{"formula": "PbSi5C5Sn", "sg": "P3m1", "xc": "rSCAN", "remark": "doubtful", "density of states within about 0.4 eV of the Fermi level [states/eV per atom]": 0.143}
{"formula": "Pb2ZrRuO6", "sg": "P4/mmm", "xc": "AM05", "density of states at the Fermi level [states/eV per atom]": 0.360, "spin polarisation near the Fermi level [%]": -7.95, "largest spin moment on one atom [μB]": 1.091}
{"formula": "Mg2SO", "sg": "P4/mmm", "case": "+1% biaxial strain in the (001) plane", "xc": "PBEsol", "calculated smallest direct gap [eV]": 3.057}
{"formula": "MoN", "sg": "P63/mmc", "xc": "RPBE", "density of states at the Fermi level [states/eV per atom]": 0.364}
{"formula": "Li2H2SbCl", "sg": "Pm", "xc": "HSE06", "calculated band gap [eV]": 1.05}
{"formula": "hafnium silicate (HfSiO4)", "sg": "Cmmm", "lab value": "HfSiO4 (amorphous): band gap 6.0 eV", "xc": "PBEsol", "calculated band gap [eV]": 1.85}
{"formula": "ruthenium cobalt platinum silicide RuCoPtSi6", "sg": "Imm2", "case": "+1.5% biaxial strain in the (100) plane, other dimensions held", "xc": "PBE", "density of states within about 0.2 eV of the Fermi level [states/eV per atom]": 0.261, "energy relative to the unstrained cell [meV/atom]": 7.334, "mean in-plane stress, positive in tension [GPa]": 5.218}
{"formula": "hafnium titanium nitride HfTiN2", "sg": "P4/mmm", "xc": "RPBE", "energy of formation [eV/atom]": -1.47}
{"formula": "platinum cobalt silicide PtCo2Si6", "sg": "Immm", "xc": "PBEsol", "volume [Å³/atom]": 13.5}
{"formula": "Mn-Au compound MnAu", "sg": "Pm-3m", "xc": "PBE", "remark": "not the ground state", "volume [Å³/atom]": 16.6}
{"formula": "sodium indate (NaInO2)", "sg": "R-3m", "xc": "PBEsol", "volume [Å³/atom]": 12.5}
{"formula": "InGaSeTe", "sg": "P-6m2", "xc": "PBE+D3(BJ)", "volume [Å³/atom]": 29.5}